Computed values

H$_2$O adsorbed on a clean amorphous HfO$_2$ surface (coverage 0.84 per nm², reacted: split into OH (on Hf) and H (on O), 1 O-H bond opened) was studied in ωB97M-V//r2SCAN+rVV10 (remark: not checked against measurements; one small patch, and a learned potential made the glass; other products may be lower), where its reactive adsorption energy from the gas (negative if exothermic) equals -1.86 eV.
Within RPBE-D3//r2SCAN+rVV10, SF$_6$ adsorbed on the clean, buckled-dimer Si(100)-p(2×2) surface (coverage 0.85 per nm², reacted: split into SF3 (on Si) and 3 × F (on Si), 3 S-F bonds opened) (remark: the same calculation in r2SCAN+rVV10 missed its lab check; other products may be lower) is found to have a reactive adsorption energy from the gas (negative if exothermic) of -8.75 eV.